Fe (Im$\bar{3}$m, cubic), -0.8% biaxial strain in the (001) plane / DFT-LDA / density of states within about 0.2 eV of the Fermi energy: 1.038 states/eV per atom / mean magnitude of the group velocity on the Fermi surface: 4.204 10⁵ m/s / DOS spin polarization near E$_F$: 30.13 % / largest atomic spin magnetic moment: 1.935 μB / E$_{strain}$: 1.453 meV per atom / mean in-plane stress (negative in compression): -2.640 GPa; vs measured: unstrained Fe (Im-3m): ordered moment 2.18 μB (for Fe, net of 3d and 4s parts, neutron diffraction)
SnSiNSb (P3m1, trigonal), at 2 GPa / DFT (r2SCAN) / density of states within about 0.2 eV of the Fermi energy: 0.137 states/eV per atom
hcp Pt / DFT (r2SCAN) / density of states within about 0.2 eV of the Fermi energy: 1.777 states/eV per atom / mean magnitude of the group velocity on the Fermi surface: 3.922 10⁵ m/s
La$_2$Ni$_2$I (P$\bar{6}$m2, hexagonal) / DFT (PBEsol) / density of states within about 0.2 eV of the Fermi energy: 0.937 states/eV per atom
CuCo$_2$Ni (R$\bar{3}$m, rhombohedral) / revPBE / density of states within about 0.2 eV of the Fermi energy: 1.008 states/eV per atom / mean magnitude of the group velocity on the Fermi surface: 3.178 10⁵ m/s / DOS spin polarization near E$_F$: -69.06 % / largest atomic spin magnetic moment: 1.664 μB
Pt$_2$Si (P$\bar{6}$2m, hexagonal), +3% uniaxial strain along [1-100], other dimensions held / DFT (PBEsol) / density of states within about 0.2 eV of the Fermi energy: 0.201 states/eV per atom / E$_{strain}$: 10.13 meV per atom / σ$_{uniaxial}$ (tensile > 0): 7.258 GPa
GeTiCSn (Pmm2, orthorhombic), on the lattice of GeSiCSn / DFT (PBE) / density of states within about 0.2 eV of the Fermi energy: 0.528 states/eV per atom / mean magnitude of the group velocity on the Fermi surface: 4.692 10⁵ m/s
Ir / SCAN / density of states within about 0.2 eV of the Fermi energy: 0.775 states/eV per atom / mean magnitude of the group velocity on the Fermi surface: 8.918 10⁵ m/s
RhSi (P2$_1$/c, monoclinic), -1.5% biaxial strain in the (100) plane / vdW-DF-cx (remark: doubtful) / density of states within about 0.2 eV of the Fermi energy: 0.074 states/eV per atom
Ta$_2$Nb$_2$CN$_3$ (P3m1, trigonal), +1.5% biaxial strain in the (0001) plane, other dimensions held / DFT (PBEsol) / density of states within about 0.2 eV of the Fermi energy: 0.273 states/eV per atom
Pb2C (Imm2), at 4 GPa / DFT-LDA / density of states within about 0.2 eV of the Fermi energy: 0.301 states/eV per atom
VTe$_2$, 2D sheet / WC (remark: doubtful) / density of states within about 0.2 eV of the Fermi energy: 0.773 states/eV per atom / largest atomic spin magnetic moment: 0.369 μB
PdPtGeSi (Pmm2, orthorhombic), on the lattice of PdNiGeSi / AM05 / density of states within about 0.2 eV of the Fermi energy: 0.168 states/eV per atom / mean magnitude of the group velocity on the Fermi surface: 8.396 10⁵ m/s
ordered W$_{0.75}$Mo$_{0.25}$ (P2/m, monoclinic), +1.5% uniaxial strain along [100], other dimensions held / DFT (PBEsol) / density of states within about 0.2 eV of the Fermi energy: 0.494 states/eV per atom / σ$_{uniaxial}$ (tensile > 0): 7.106 GPa
Ti$_3$Sn (Cmcm, orthorhombic), +2% uniaxial strain along [010] / DFT (r2SCAN) / density of states within about 0.2 eV of the Fermi energy: 0.848 states/eV per atom / E$_{strain}$: 2.829 meV per atom / σ$_{uniaxial}$ (tensile > 0): 2.889 GPa
WNCl, sheet / DFT (PBE) / density of states within about 0.2 eV of the Fermi energy: 0.494 states/eV per atom
YAg2 (P6/mmm) / DFT (PBEsol) / density of states within about 0.2 eV of the Fermi energy: 0.706 states/eV per atom / mean magnitude of the group velocity on the Fermi surface: 5.029 10⁵ m/s / VRH shear modulus G: 23.53 GPa / VRH-averaged elastic modulus E: 64.06 GPa / C11: 139.1 GPa / C12: 98.83 GPa
SrCaFe2O6 (P4/mmm), +3% biaxial strain in the (100) plane / revPBE / density of states within about 0.2 eV of the Fermi energy: 0.208 states/eV per atom / DOS spin polarization near E$_F$: -19.13 % / largest atomic spin magnetic moment: 3.071 μB
NaSb (P4/mmm, tetragonal), on the lattice of NaBi / AM05 / density of states within about 0.2 eV of the Fermi energy: 0.434 states/eV per atom / mean magnitude of the group velocity on the Fermi surface: 9.247 10⁵ m/s
TiN (F$\bar{4}$3m, cubic) / DFT (PBEsol) / density of states within about 0.2 eV of the Fermi energy: 0.430 states/eV per atom / mean magnitude of the group velocity on the Fermi surface: 5.109 10⁵ m/s / VRH shear modulus G: 85.09 GPa / VRH-averaged elastic modulus E: 225.6 GPa / relative energy (rocksalt phase = 0): 380.8 meV per atom; vs measured: TiN (Fm-3m): shear modulus 176.2 GPa, Young's modulus 450 GPa (298 K)
ZrWMo$_2$N$_4$ (P2/m, monoclinic), -1.5% uniaxial strain along [010] / RPBE / density of states within about 0.2 eV of the Fermi energy: 0.456 states/eV per atom
SnWSe4 (P-6m2), on the lattice of SnWS4 / DFT-LDA / density of states within about 0.2 eV of the Fermi energy: 0.336 states/eV per atom
ordered Ca$_{0.5}$Sr$_{0.5}$NbO$_3$ (P4/mmm, tetragonal) / DFT (PBE) (remark: doubtful) / density of states within about 0.2 eV of the Fermi energy: 0.255 states/eV per atom
W$_3$Ta$_5$ (P2/m, monoclinic), +4.5% shear strain between [001] and [010] / TPSS / density of states within about 0.2 eV of the Fermi energy: 0.764 states/eV per atom
WMoTe4, sheet / DFT (r2SCAN) / density of states within about 0.2 eV of the Fermi energy: 0.123 states/eV per atom
IrCuAl$_3$ (P3m1, trigonal), -2.4% biaxial strain in the (10-10) plane / DFT (PBE) / density of states within about 0.2 eV of the Fermi energy: 0.206 states/eV per atom / E$_{strain}$: 16.63 meV per atom / mean in-plane stress (negative in compression): -7.157 GPa
MnAl (Pm$\bar{3}$m, cubic) / DFT (PBEsol) / density of states within about 0.2 eV of the Fermi energy: 1.023 states/eV per atom / mean magnitude of the group velocity on the Fermi surface: 2.631 10⁵ m/s / DOS spin polarization near E$_F$: -82.85 % / largest atomic spin magnetic moment: 1.836 μB; vs measured: MnAl (τ, P4/mmm): ordered moment 1.94 μB (for Mn)
Co3NiSi4 (R3), at 6 GPa / DFT-LDA / density of states within about 0.2 eV of the Fermi energy: 0.373 states/eV per atom
IrPtSi$_2$ (Pmc2$_1$, orthorhombic) / DFT (r2SCAN) / density of states within about 0.2 eV of the Fermi energy: 0.135 states/eV per atom
Ti4NbN5 (C2/m), +2% uniaxial strain along [100], other dimensions held / DFT (PBE) / density of states within about 0.2 eV of the Fermi energy: 0.448 states/eV per atom / E$_{strain}$: 5.564 meV per atom / σ$_{uniaxial}$ (tensile > 0): 9.178 GPa
ReAsF (P$\bar{6}$m2, hexagonal), at 0.5 GPa / DFT-LDA / density of states within about 0.2 eV of the Fermi energy: 0.685 states/eV per atom
ordered TiSe$_{0.5}$S$_{0.5}$ (Imm2, orthorhombic), -0.75% biaxial strain in the (100) plane / r²SCAN+SOC (remark: doubtful) / density of states within about 0.2 eV of the Fermi energy: 0.173 states/eV per atom